DFT results

MACE-MPA-0+D3(BJ) (machine-learned potential) run on tetragonal NaBe4As3 in P4/mmm finished: volume = 15.6 Å³/atom
r2SCANh run on cubic Fr2MoAgCl6 in Fm-3m, on the lattice of Fr2MoAgBr6 finished: net moment = 0.30 μB/atom
GGA-PBEsol run on rhombohedral BaPdAu2 in R-3m finished: elastic Debye temperature = 168.4 K
rev-vdW-DF2 run on 1T-hafnium diselenide in P-3m1, -1% uniaxial strain along [11-20] (remark: without LO-TO splitting) finished: top optical phonon = 217 cm-1
PBEsol+SOC run on Ti4ZrRh in P4/mmm (remark: doubtful: it includes the strain energy of another functional's geometry) finished: energy of formation = -0.27 eV/atom
r2SCAN+D3(BJ) run on monoclinic ZnN2F2 in C2/m, at 0.5 GPa finished: lowest optical phonon at the zone centre (negative if imaginary) = 63.20 cm⁻¹
PET-MAD-S 1.6 (machine-learned potential) run on tetragonal Au2AgZn in P4mm (remark: doubtful: it relaxed to a cell whose proportions differ from the given one's by over 8%) finished: elastic constant C44 = 38.78 GPa, Poisson's ratio (Hill average) = 0.406, longitudinal speed of sound in a polycrystal = 3.025 km/s, transverse speed of sound in a polycrystal = 1.202 km/s, elastic Debye temperature = 158.9 K
WC run on zinc-blende GaSb in F-43m, +1.2% shear strain between [001] and [110] finished: calculated band gap = 0.00 eV; vs experiment: unstrained GaSb (zincblende, F-43m): band gap = 0.67 eV (300 K)
GGA-PBEsol run on trigonal Ni3Co2Cu in P-3m1 finished: volume = 10.6 Å³/atom
r²SCAN run on tetragonal Mn2AlSi in P4/mmm (remark: doubtful: the cells may be in different spin or electronic states, so their differences needn't come from the stated change; without LO-TO splitting) finished: top optical phonon = 356 cm-1
r²SCAN run on tetragonal AuCd2AlSe4 in I-42m finished: hole mass (harmonic mean over directions) = 0.311 m_e
GGA-PBEsol run on tetragonal SrIr2In2 in I4/mmm finished: phonon-limited resistivity at 300 K = 17.7 μΩ cm
PET-OMat-S (machine-learned potential) run on rhombohedral InAl4AsSb4 in R3m finished: elastic constant C44 = 23.65 GPa, Poisson's ratio (Hill average) = 0.269, Vickers hardness (empirical estimate) = 3.965 GPa, longitudinal speed of sound in a polycrystal = 4.372 km/s, transverse speed of sound in a polycrystal = 2.459 km/s, elastic Debye temperature = 262.1 K
GGA-PBEsol run on cubic LiVCoAl in F-43m finished: volume = 11.6 Å³/atom
optB88-vdW run on CdPbS2 in P4/mmm finished: volume = 24.5 Å³/atom
GGA-PBEsol run on tetragonal WMoRu in P4/nmm finished: resistivity times mean free path, ρλ (in the basal plane) = 8.826 10⁻¹⁶ Ω m², resistivity times mean free path, ρλ (along c) = 19.23 10⁻¹⁶ Ω m², Poisson's ratio (Hill average) = 0.355, longitudinal speed of sound in a polycrystal = 5.366 km/s, transverse speed of sound in a polycrystal = 2.547 km/s, elastic Debye temperature = 345.3 K